First-principles data

* Rb<sub>2</sub>NaCrF<sub>6</sub> [No. 225]: PBE net magnetization 0.30 μB/atom
* K<sub>3</sub>OCl [No. 62]: PBE net magnetization 0.00 μB/atom
* PaRu<sub>2</sub>Os<sub>2</sub>B<sub>4</sub> [No. 77]: r2SCAN net magnetization 0.00 μB/atom
* Na<sub>2</sub>AgSb [No. 63]: PBE net magnetization 0.00 μB/atom
* Fe<sub>6</sub>PdInN<sub>2</sub> [No. 225]: r2SCAN (remark: the magnetic order is undecided) net magnetization 1.55 μB/atom
* MnScF<sub>6</sub> [No. 12]: r2SCAN+U (remark: the magnetic order is undecided) net magnetization 0.50 μB/atom
* CsCuAu2Te2 [Cccm]: r2SCAN net magnetization 0.00 μB/atom
* Mn<sub>5</sub>F<sub>6</sub> [No. 162]: r2SCAN+U net magnetization 0.45 μB/atom